r²SCAN gives Pd6SiSb2 [P-62m] an absorption of a small sphere in water (400 to 700 nm) of 16 μm²/μm³ and an absorption of a small sphere in water (700 to 1350 nm) of 5.3 μm²/μm³.
r²SCAN predicts that monoclinic double perovskite Sr2ScNbO6 has a quadrupole coupling size (Sc) of 1.79 MHz, a highest NQR line (Sc) of 0.369 MHz, a field gradient Vzz (Nb) of 0.80 ×10²¹ V/m², a field gradient's asymmetry (Nb) of 0.63, a quadrupole coupling size (Nb) of 6.21 MHz and a highest NQR line (Nb) of 1.00 MHz.